- GaTi2N in #194: MS1 calculated band gap 0.00 eV
- ScMnAl in Imma: MACE-MPA-0 (machine-learned potential) formation energy -0.34 eV/atom